Calculated properties

Experimentally, S2Sn (P-3m1) has an electron affinity of 4.16 eV (single crystal, 300 K, slight surface contamination, possible band bending, XPS and IPES). At the PBE+D3(BJ) level, a free-standing 2D crystal of 2H-S2Sn (5L) shows a CBM depth below vacuum of 5.24 eV.
According to SCAN, Al2AsSb in R3m, No. 160 has a direction-averaged hole mass mh (harmonic mean) of 0.206 m_0.
At the PET-OMat-S+D3(BJ) (machine-learned potential) level, a free-standing 2D crystal of MoTe4W in Cm, No. 8 (2L) shows a cleaving energy of 0.59 J m⁻².
According to PBEsol+U, AlCuO2 (100) in Pna2_1, No. 33 (film 13.0 angstroms in thickness) (remark: doubtful: it includes the strain energy of another functional's geometry) has a surface energy γ of 1.66 J m⁻².